Simulation summary

1. gaseous NI3, name: nitrogen triiodide: binary-encounter-Bethe (BEB) theory on G0W0 levels//ωB97X-D3(BJ) (remark: not checked against measurements) total electron ionization cross section at 70 eV 18.1 Å², total electron ionization cross section at 100 eV 16.7 Å², total electron ionization cross section at 200 eV 12.2 Å², total electron ionization cross section at 500 eV 6.73 Å², total electron ionization cross section at 1000 eV 3.97 Å²
2. gaseous InI, name: indium monoiodide: binary-encounter-Bethe (BEB) theory on G0W0 levels//ωB97X-D3(BJ) (remark: not checked against measurements) total electron ionization cross section at 70 eV 10.5 Å², total electron ionization cross section at 100 eV 9.69 Å², total electron ionization cross section at 200 eV 7.31 Å², total electron ionization cross section at 500 eV 4.24 Å², total electron ionization cross section at 1000 eV 2.57 Å²
3. gaseous SnH3(OiPr), name: trihydrido(isopropoxo)tin: binary-encounter-Bethe (BEB) theory on G0W0 levels//ωB97X-D3(BJ) (remark: not checked against measurements) total electron ionization cross section at 70 eV 15.7 Å², total electron ionization cross section at 100 eV 15.2 Å², total electron ionization cross section at 200 eV 11.9 Å², total electron ionization cross section at 500 eV 6.88 Å², total electron ionization cross section at 1000 eV 4.15 Å²
4. gaseous MoHCl2, name: dichlorohydridomolybdenum: binary-encounter-Bethe (BEB) theory on G0W0 levels//ωB97X-D3(BJ) (remark: not checked against measurements) total electron ionization cross section at 70 eV 12.7 Å², total electron ionization cross section at 100 eV 12.2 Å², total electron ionization cross section at 200 eV 9.46 Å², total electron ionization cross section at 500 eV 5.46 Å², total electron ionization cross section at 1000 eV 3.28 Å²